Q: What does r²SCAN+rVV10 give for Pa-3 RuSe2(100) on F-43m SiC(100)?
A: The closest atomic contact across the interface is 1.96 Å and the interfacial dipole energy is -1.42 eV.

Q: What does r²SCAN+rVV10 give for Pm-3m NiAl(110) on F-43m InSb(110)?
A: The closest atomic contact across the interface is 2.59 Å and the interfacial dipole energy is 0.65 eV.

Q: What does r²SCAN+rVV10 give for I-43d Cu15Si4(110) on Ia-3 Sc2O3(110)?
A: The closest atomic contact across the interface is 1.70 Å and the interfacial dipole energy is 1.80 eV.

Task: estimate the r²SCAN+rVV10 result for Pm-3m LaPb3(110) on F-43m SiC(110).
Answer: closest atomic contact across the interface 2.30 Å and interfacial dipole energy -1.34 eV

Q: What does r²SCAN+rVV10 give for P4/mmm TiAl(110) on Fm-3m AgBr(100)?
A: The closest atomic contact across the interface is 2.46 Å and the interfacial dipole energy is 0.06 eV.

Task: estimate the r²SCAN+rVV10 result for R3m GeTe(11-20) on P41212 SiO2(100).
Answer: closest atomic contact across the interface 1.81 Å

Task: estimate the r²SCAN+rVV10 result for R-3m Pt3Te4(0001) on P61 In2Se3(10-10).
Answer: closest atomic contact across the interface 2.78 Å and interfacial dipole energy -0.47 eV

Task: estimate the r²SCAN+rVV10 result for Fm-3m TaC(100) on P63/m Si3N4(10-10).
Answer: closest atomic contact across the interface 1.92 Å and interfacial dipole energy -1.90 eV